Simulation summary

## Zr4NiP in P4/mcc
r2SCAN results
r2SCAN Fermi-surface spread of the superconducting gap Δ_k, including any spin-orbit correction: 50 %
clean-limit London penetration depth (r2SCAN, with any spin-orbit correction): 91 nm
intrinsic coherence length ξ_0 (r²SCAN, SOC-corrected where applicable): 92 nm
λ_ep⟨(ħω)²⟩ in r²SCAN, including any correction for spin–orbit coupling: 201 meV²
logarithmically averaged phonon energy ħω_log: 15.9 meV

## In3La2Ca in P-3m1
r2SCAN results
r2SCAN Fermi-surface spread of the superconducting gap Δ_k, including any spin-orbit correction: 37 %
clean-limit London penetration depth (r2SCAN, with any spin-orbit correction): 78 nm
intrinsic coherence length ξ_0 (r²SCAN, SOC-corrected where applicable): 351 nm
electron–phonon coupling constant times mean square phonon energy: 54.7 meV²
α²F-weighted log-average phonon energy from r2SCAN, including any correction for SOC: 7.0 meV

## rock-salt zirconium nitride in Fm-3m
r2SCAN results
r2SCAN Fermi-surface spread of the superconducting gap Δ_k, including any spin-orbit correction: 46 %
clean-limit London penetration depth (r2SCAN, with any spin-orbit correction): 30 nm
intrinsic coherence length ξ_0 (r²SCAN, SOC-corrected where applicable): 56 nm
λ_ep⟨(ħω)²⟩ in r²SCAN, including any correction for spin–orbit coupling: 1221 meV²
logarithmically averaged phonon energy ħω_log: 29.4 meV

## In8MgLa2 in P4/mmm
r2SCAN results
r2SCAN Fermi-surface spread of the superconducting gap Δ_k, including any spin-orbit correction: 36 %
clean-limit London penetration depth (r2SCAN, with any spin-orbit correction): 51 nm
intrinsic coherence length ξ_0 (r²SCAN, SOC-corrected where applicable): 463 nm
λ_ep⟨(ħω)²⟩ in r²SCAN, including any correction for spin–orbit coupling: 65 meV²
logarithmically averaged phonon energy ħω_log: 7.8 meV